Simulation summary

Calculations on a neutral Ga self-interstitial (Ga_{i}) in Ba3Ga2 (P4/mbm, tetragonal) (supercell size: 30 atoms, chemical potential limit: Ba-rich) with DFT-LDA (remark: doubtful: it includes the strain energy of another functional's geometry) yield a formation energy E_f of 0.17 eV.

Calculations on a neutral Sn self-interstitial (Sn_{i}) in ZrSnS3Se (Pmn21, orthorhombic) (pure-element reservoirs, 24-atom supercell) with r2SCAN meta-GGA (remark: doubtful: it includes the strain energy of another functional's geometry) yield a formation energy E_f of -0.08 eV.

With r2SCAN meta-GGA, we obtain for a neutral V-on-Mn antisite in Mn2V2O7 (P-1) (66-atom cell, from the pure elements) a formation energy E_f of -0.76 eV.

With r²SCAN+D3(BJ)-ATM, we obtain for the neutral Ga vacancy (V_{Ga}) (site 2 of 4) in Ga4Al4N7P (Cm, monoclinic) (pure-element reservoirs, 32-atom supercell) a formation energy E_f of 5.99 eV.